Calculated properties

According to r²SCAN + spin-orbit coupling, holes in AgVTeO6 in P-31c, trigonal (remark: The undoped crystal's own electrons and holes change the coefficient by 10 μV/K or more up to 10¹⁹ per cm³ at 300 K, up to 10²⁰ at 600 K and up to 10²¹ at 900 K, and the second set's often at heavier doping and lower temperature too. Those values, of which some even have their sign reversed, hang on the gap, and on giving electrons and holes the same relaxation time. r2SCAN usually makes a gap too narrow. HSE06 gives these bands a gap of 1.08 eV) has a Seebeck coefficient at 900 K (doping 1e+18 per cm³) of -56 μV/K, a Seebeck coefficient at 900 K (doping 1e+19 per cm³) of -53 μV/K, a Seebeck coefficient at 900 K (doping 1e+20 per cm³) of -17 μV/K and a Seebeck coefficient at 900 K (doping 1e+21 per cm³) of 143 μV/K.
According to HSE06 + spin-orbit coupling, electrons in CuInSeS in I212121 has a Seebeck coefficient at 900 K (doping 1e+18 per cm³) of -371 μV/K, a Seebeck coefficient at 900 K (doping 1e+19 per cm³) of -190 μV/K and a Seebeck coefficient at 900 K (doping 1e+20 per cm³) of -69 μV/K.